Simulation summary

| compound | case | method | remark | Hirshfeld charge q(Ni) in the first product [e] |
|---|---|---|---|---|
| gas-phase abstraction by NH2 from Ni(tmeda)Cl2, giving Ni(CH3N(CH2)CH2CH2N(CH3)CH3)Cl2 and NH3 | tmeda: tetramethylethylenediamine | ωB97X-D3(BJ) | spin-contaminated | 0.20 |